[DFT (PBEsol)] tantalum molybdenum telluride TaMoTe4, two-dimensional crystal: work function = 5.00 eV
[PET-OMat-S (machine-learned potential)] Cu2CdPb intermetallic in Fm-3m, no. 225: longitudinal wave speed cL in a polycrystal = 2.754 km s⁻¹, aggregate shear-wave velocity VS = 0.726 km s⁻¹, Debye temperature from elastic constants = 93.02 K
[PET-MAD-S 1.6 (machine-learned potential)] indium gallium phosphide In2GaP3 in I-4m2, no. 119, -1% biaxial strain parallel to (110): volume per atom = 23.6 Å³/atom
[PET-OMat-S (machine-learned potential)] NiPdGeSi in Pm, no. 6: volume per atom = 14.3 Å³/atom
[DFT-LDA] TiGe3C4 in P3m1: conduction-band effective mass = 0.47 m0
[GFN1-xTB (tight binding)] Mo4S4Se3Te in P3m1, no. 156 (remark: doubtful: it relaxed to a cell whose proportions differ from the given one's by over 8%): hole effective mass (harmonic mean over directions) = 0.979 m0, modulus of rigidity (Hill average) = 27.65 GPa, Young's modulus (Voigt–Reuss–Hill average) = 70.52 GPa, stiffness matrix element C11 = 141.5 GPa, stiffness matrix element C12 = 25.94 GPa
[HSE06@PBE] rubidium lithium indium chloride Rb2LiInCl6 in P4/mmm, no. 123, at the lattice parameters of Cs2LiInCl6: computed bandgap energy = 2.49 eV
[DFT (PBEsol)] cesium magnesium bromide (CsMgBr3) in P6_3/mmc, no. 194 (remark: without LO-TO splitting): highest optical phonon frequency at Γ = 329 cm⁻¹
[DFT (r2SCAN)] W3Ta2CN4 in Amm2, no. 38, -0.5% [001] uniaxial strain: computed bandgap energy = 0.00 eV
[SevenNet-0 (machine-learned potential)] CoNi3Si2 in Pmc21, +1.5% shear strain between [100] and [010]: E_strain = 0.384 meV per atom, τ = 0.751 GPa
[DFT (PBE)] potassium gallium tantalum chloride K4GaTaCl12 in R-3m, no. 166: formation energy per atom = -1.77 eV/atom
[non-SCC DFTB (tight binding)] Si5C3 in P-43m, no. 215: volume per atom = 15.0 Å³/atom
[PBE+D3(BJ)] BiSb3Se6 in Cm, no. 8: volume per atom = 26.8 Å³/atom
[DFT (r2SCAN)] HgSTe4 in Pmmn, at 1.5 GPa: volume per atom = 28.4 Å³/atom
[rigid-ion Morse (force field)] cubic barium zirconate in Pm-3m, no. 221, -0.75% biaxial strain parallel to (001): E_strain = 2.257 meV per atom, mean in-plane stress σ∥ (positive = tensile) = -3.328 GPa
[RPBE] bismuth oxytelluride (Bi2O2Te) in I4/mmm, no. 139: total DOS at the Fermi energy = 0.023 states/eV per atom